DFT results

DFT (r2SCAN) run on Co₁₄Cu [P4₂/mnm] finished: V/N = 10.9 Å³/atom
DFT (r2SCAN) run on ZnInGeAs₃ [C222₁], (130) slab (remark: on (130), with the saddle 0.24 eV below the gas) finished: dissociative adsorption barrier of gas-phase NH₃ (r2SCAN) = 0.00 eV
HSE06, as a correction to r²SCAN run on CaAl₂O₄ [P2₁], (101̄) slab, against: SiC finished: ionization energy (HSE06) = 8.52 eV, HSE06 electron affinity = 2.51 eV
r²SCAN, from the Fermi surface run on ErAuAl₄Si₂ [R3̄m] finished: average Drude plasma frequency = 4.33 eV
DFT (r2SCAN) run on NaSr₅Tl₆ [Immm], (121) slab finished: surface energy per unit area = 0.59 J m⁻²
DFT (r2SCAN) run on Hf₄CoBi₂ [I4/mcm] finished: shear modulus = 56 GPa, tensile modulus = 139 GPa
DFT (r2SCAN) run on Gd₃Ga₅O₁₂ garnet (remark: the magnetic order is undecided) finished: total magnetic moment per atom = 0.00 μB per atom
r²SCAN+rVV10 run on Ga₂SnTe₄ [I4̄] finished: D_calc = 5.62 g/cm^3, decomposition energy (negative if stable) = 88 meV per atom, cohesive energy Ec = 3.06 eV/atom
r²SCAN+rVV10 run on BaLa₅Te₈ [I4̄] finished: shear modulus = 26 GPa, tensile modulus = 67 GPa
DFT (r2SCAN) run on Zr₆CN₂ [P3̄1m], (21̄1̄1) slab finished: electron work function = 3.42 eV
DFT (r2SCAN) run on Nb₄NiSi [P4/mcc], (100) slab, spin-paired calculation finished: electron work function = 4.09 eV
r²SCAN+U run on Li₄Cr₃Ti₃Nb₂O₁₆ [Cm] finished: D_calc = 4.36 g/cm^3, decomposition energy (negative if stable) = 30 meV per atom
hybrid DFT (HSE06) run on LaMoBO₆ [P2₁/c] finished: calculated energy band gap = 5.11 eV
DFT (r2SCAN) run on Zr₆Sb₂N [C2/m], (100) slab finished: surface energy per unit area = 1.59 J m⁻²
DFT (r2SCAN) run on Nb₇Rh₆ [R3̄m], (101̄1) slab finished: surface energy per unit area = 2.51 J m⁻²
r²SCAN+rVV10 run on Pt2CuSn4 [R-3m] finished: K0 = 111 GPa
DFT (r2SCAN) run on HfGeTe₃ [Pnma], (001) slab finished: surface energy per unit area = 0.04 J m⁻²
DFT (r2SCAN) run on Sc₅S₇ [C2/m], interstitial phosphorus (Pᵢ) finished: binding energy of a single interstitial P atom = -2.08 eV, volume change on inserting one P atom = 26.5 Å^3, total magnetic moment of the cell with one extra P atom relative to the pristine cell = 0.00 Bohr magnetons
DFT (r2SCAN) run on MnCo3Ge2 [P-3m1], (10-13) surface finished: electron work function = 4.56 eV
DFT (r2SCAN) run on Nb3SeI3Cl4 [P3m1] finished: electronic contribution to the dielectric constant from r2SCAN = 7.23
DFT (r2SCAN) run on ZnAl₄As₄Se [R3m], (0001) slab finished: surface energy per unit area = 0.87 J m⁻²
DFT (r2SCAN) run on cubic Laves phase SrIr₂ finished: largest atom-resolved magnetic moment = 0.26 Bohr magnetons, saturation magnetization = 0.10 T, absolute DOS spin polarization at EF = 4 %, energy change from FM to the most stable non-FM ordering = 6 meV per magnetic atom
r²SCAN+D4 run on laitakarite (Bi₄Se₂S) finished: elongation of the Wulff shape = 1, degree of flatness of the equilibrium particle shape = 2.45, surface area fraction of the dominant form on the equilibrium crystal shape = 52 %, weighted surface energy γ̄ (Wulff shape) = 0.30 J m⁻², formation energy ΔEf for a 5 nm crystallite = -0.222 eV/atom, sphericity of the Wulff shape = 0.80
RPBE run on Nb₃W₅ [R3̄m], slab: large finished: O adsorption energy (RPBE) = -2.07 eV